Simulation summary

When Li11O6 (space group P63/mmc) is calculated with r2SCAN, the average volume per atom is 8.1 Å3/atom. We ran HSE06 on TiSnO<sub>4</sub> (space group I-4m2) and found that its average volume per atom is 12.5 Å3/atom. When a (0001) slab of LiSr<sub>6</sub>CoTa<sub>4</sub>O<sub>18</sub> (space group P-3) (spin-unpolarized) is calculated with r²SCAN+rVV10, the surface energy γ is 0.92 J/m^2. We ran r2SCAN on La3Sc2Ga3O12 (space group Ia-3d) and found that its bulk elastic modulus is 152 GPa. When Pb<sub>2</sub>ZrTiO<sub>6</sub> (space group P4mm) is calculated with HSE06, the magnetic moment is 0.00 μB per atom. We ran r2SCAN on rock-salt TlBr (space group Fm-3m) and found that its calculated Kane energy at the minimum direct band gap is 1.33 eV. We ran r²SCAN+rVV10 on Zn<sub>2</sub>SiO<sub>4</sub>-III (space group Pnma) and found that its magnetic moment is 0.00 μB per atom. When LiAlTi<sub>2</sub>N<sub>4</sub> (space group P2/m) is calculated with r2SCAN, the average volume per atom is 9.0 Å3/atom.